Computed values

Crystal, System, Theory, Remark, Result
"β-Si3N4(0001) (NH2: 6.0/nm², NH: 6.0/nm²)", "reaction N-H* + ScCp3 → N-Sc(C5H5)2* + CpH (first ligand exchange), 1.50 nm² supercell", RPBE//r²SCAN+rVV10, not checked against measurements, energy of the separated products relative to the separated reactants 0.76 eV; E(separated products) − E(separated reactants) at the best site found 0.67 eV; reaction energy from isolated reactants to adsorbed products (before desorption) 0.99 eV; desorption energy of the gas-phase product -0.24 eV
polar orthorhombic (Pca21) ZrO2 with La on 12.5% of the cation sites and compensating vacancies on 3.12% of the O sites, "epitaxial constraint: polar phase (111), biaxial strain 0%, orientation of lowest energy for this phase, 1 SQS, Zr28La4O62", r²SCAN+rVV10, not checked against measurements; the best-oriented polar phase is strongly distorted, "shortest axis of the pseudocubic unit cell 5.144 angstrom; pseudocubic lattice parameter b_pc, with a_pc ≤ b_pc ≤ c_pc 5.201 angstrom; pseudocubic long-axis length 5.271 angstrom"
amorphous In-Ga oxide (In:Ga = 1:5), "H atom (of a hydroxyl; nearest O at 0.992 and 1.77 Å; its O has Ga at 1.91 Å (which has 4 O), Ga at 1.95 Å (5 O)) at interstitial H (charge +1; as a hydroxyl; nearest metals Ga at 2.3 Å, Ga at 2.5 Å, Ga at 2.6 Å, Ga at 2.7 Å and Ga at 2.9 Å)", LAK on r²SCAN geometries, "such values missed their lab check, which had only other elements; a learned potential made the glass", ²H quadrupole coupling constant C_Q 0.211 MHz; electric field gradient asymmetry parameter 0.08
θ-aluminium oxide, "F-Mg pair (FO–MgAl), charge -1, spin 1/2, on the O site with 3 Al at a mean 1.83 Å and the Al site with 6 O at a mean 1.93 Å, about C1 symmetry, nucleus: O with 3 Al at 1.77 to 1.80 Å, 1.77 Å from the atom with the most spin", PBEsol on HSE06 geometries, this charge is never the stable one, "¹⁷O isotropic hyperfine coupling constant -142 MHz; axial component of the ¹⁷O hyperfine tensor, (A∥ − A_iso)/2 -9.62 MHz; oxygen-17 quadrupole coupling constant (QCC) 2.95 MHz; site spin magnetisation (Voronoi-cell integration) 0.076 electrons"